Simulation summary

An H atom (no metal; nearest O at 2.59 and 3.43 Å; H at 0.747 Å) at an O vacancy with two H 3.0 Å away (charge +1; as H2; the missing O was bonded to 1 Ga and 2 Zn; the metals nearest to the vacant site are Ga at 1.8 Å, Zn at 2.6 Å, Zn at 2.8 Å, In at 3.1 Å and Ga at 3.7 Å) in amorphous InGaZnO4 of low density (4.75 g/cm³) was studied in LAK on r2SCAN geometries (remark: a learned potential made the glass; the structure isn't a minimum in HSE06; this form is never the stable one in HSE06), where its s-like net spin within the atom's PAW radius equals 0.001 electrons.